Computed values

Compound & Space group & Method & Theoretical E$_{gap}$ [eV] \\
\hline
B1 H4 Li1 & F$\bar{4}$3m & HSE06 hybrid DFT & 7.74 \\